Calculated properties

We ran r2SCAN + a Boltzmann size-effect model on LiPdIn₂ (Fm-3m) ((111) top surface, current along [10-1], single crystal with fully diffuse surfaces) (remark: not checked against measurements; its bulk resistivity comes from a calculation that missed its lab check) and found that its ρ_film (5 nm, 295 K) is 23.8 uOhm cm, its ρ_film (10 nm, 295 K) is 16.8 uOhm cm and its ρ_film (20 nm, 295 K) is 13.0 uOhm cm. When an In atom (bonded to 5 O; to 6 O without the defect; 2.19 Å from the defect) at an O vacancy (charge +2; the missing O was bonded to 3 In; nearest metals In at 2.1 Å, In at 2.2 Å, In at 2.3 Å, In at 3.2 Å and In at 3.3 Å) in amorphous In-Ga-Zn oxide (In:Ga:Zn = 3:1:1) is calculated with r²SCAN (remark: such values missed their lab check, which had only other elements; a learned potential made the glass), the C_Q (e²qQ/h) of ¹¹⁵In is -252 MHz and the EFG asymmetry parameter η is 0.70.